{"compound": "gaseous TiO", "system": "name: titanium monoxide", "method": "ωB97M-V//ωB97X-D3(BJ)", "Ti 4s character of the excess-electron orbital in the relaxed anion [%]": 80, "Ti 3d character of the excess-electron orbital in the relaxed anion [%]": 4, "fraction of the relaxed anion's excess-electron orbital outside the occupied free-atom shells [%]": 15, "RMS orbital radius of the additional electron in the relaxed negative ion [Å]": 2.5}
{"compound": "gaseous TiCl(NH3)", "system": "name: amminechlorotitanium", "method": "ωB97M-V//ωB97X-D3(BJ)", "remark": "spin-contaminated", "Ti 4s character of the excess-electron orbital in the relaxed anion [%]": 44, "H 1s character of the excess-electron orbital in the relaxed anion [%]": 9, "Ti 3d character of the excess-electron orbital in the relaxed anion [%]": 9, "N 2s character of the excess-electron orbital in the relaxed anion [%]": 6, "fraction of the relaxed anion's excess-electron orbital outside the occupied free-atom shells [%]": 32, "RMS orbital radius of the additional electron in the relaxed negative ion [Å]": 3.4}
{"compound": "gaseous Ti(OMe)", "system": "name: methoxotitanium", "method": "ωB97M-V//ωB97X-D3(BJ)", "Ti 4s character of the excess-electron orbital in the relaxed anion [%]": 78, "fraction of the relaxed anion's excess-electron orbital outside the occupied free-atom shells [%]": 17, "RMS orbital radius of the additional electron in the relaxed negative ion [Å]": 2.7}